First-principles data

| Crystal | Case | Method | Result |
|---|---|---|---|
| NH2 on unpassivated NiAl(110) | coverage 1.08 per nm², intact | rev-vdW-DF2 | shortest bond from adsorbate N to surface Al 1.92 Å |
| N2 adsorbed at the bare (0001) face of α-Al2O3 | coverage 0.73 per nm², intact | r2SCAN+rVV10 | shortest bond from adsorbate N to surface Al 2.12 Å; maximum adsorption-induced N–N bond length change -0.002 Å |